Simulation summary

| Compound | Symmetry | experiment | Theory | Remark | Elastic Debye temperature [K] |
|---|---|---|---|---|---|
| Ba2AuCu | R3m, No. 160 | - | HSE | - | 116.0 |
| GeO2 | Fddd, No. 70 | GeO2 (tetragonal, P42/mnm): Debye temperature 870 K | PET-OMAD-S (machine-learned potential) | - | 607.2 |
| ScAuO3 | Cmmm, No. 65 | - | GGA-PBEsol | - | 379.3 |
| CsAg2Cl2I | P21/m, No. 11 | - | HSE | - | 74.29 |
| CaZrZnGa | F-43m, No. 216 | - | GGA-PBEsol | - | 325.2 |
| ordered MgSe0.5Te0.5 | R-3m, No. 166 | - | PET-MAD-S 1.6+D3(BJ) (machine-learned potential) | - | 340.2 |
| SrLa2HfO6 | R3 | - | GGA-PBEsol | - | 354.6 |
| Mg5SeTe4 | I-4m2 | - | PBEsol+D3(BJ) | - | 190.6 |
| Ga5N2PAs2 | Cm | - | PET-OMat-S (machine-learned potential) | - | 406.0 |
| Rb2CdF4 | I4/mmm, No. 139 | - | DFT-LDA | - | 253.0 |
| Sn4AsBr5 | C2/m | - | PET-OMat-S (machine-learned potential) | - | 112.7 |
| Rb2NaLiSe2 | P-4m2, No. 115 | - | GGA-PBEsol | - | 200.0 |
| TiFe4Au | F-43m | - | GGA-PBEsol | doubtful | 448.8 |
| SnHg4Se2Te3 | Cm | - | GGA-PBEsol | - | 115.1 |
| MgZnSe2 | R3m | - | GGA-PBEsol | - | 249.9 |
| InGa3Sb4 | Pm | - | GGA-PBEsol | - | 231.1 |
| MgCd2HgO4 | Cmmm, No. 65 | - | WC | - | 317.4 |
| Rb2NaLiZn2O4 | Cm, No. 8 | - | MACE-MPA-0 (machine-learned potential) | - | 300.6 |
| Cs2RuBr2Cl4 | I4/mmm, No. 139 | - | MACE-MPA-0 (machine-learned potential) | - | 111.4 |
| Ti2VW | Fm-3m, No. 225 | - | GGA-PBEsol | - | 268.5 |
| Hg2OTe | Cm, No. 8 | - | MACE-MPA-0 (machine-learned potential) | - | 117.1 |
| CuGe2P3 | Imm2, No. 44 | CuGe2P3 (phase not stated): Debye temperature 429 K (from elastic constants) | GGA-PBEsol | - | 425.3 |
| Au2CaGeSe2Te2 | C2, No. 5 | - | GGA-PBEsol | - | 123.4 |
| In4GaBAs6 | C222, No. 21 | - | PET-OMat-S (machine-learned potential) | - | 267.2 |
| LuScGe2O7 | C2, No. 5 | - | GGA-PBEsol | - | 418.4 |
| ordered Si0.875Sn0.125 | I-42m, No. 121 | - | GGA-PBEsol | - | 501.1 |
| TiSi3O8 | P2/m, No. 10 | - | GGA-PBEsol | - | 1048 |
| TlCuAgInCl6 | R3, No. 146 | - | PET-OMat-S (machine-learned potential) | - | 119.8 |
| LaY3Te4F4 | P2/m, No. 10 | - | PET-MAD-S 1.6 (machine-learned potential) | - | 250.4 |
| Na2H4O2BrI | Pmm2, No. 25 | - | MACE-MPA-0 (machine-learned potential) | - | 236.7 |
| ScVO4 | Cmcm | - | GGA-PBEsol | - | 524.7 |
| TiNbWAl | P4mm, No. 99 | - | GGA-PBEsol | - | 381.7 |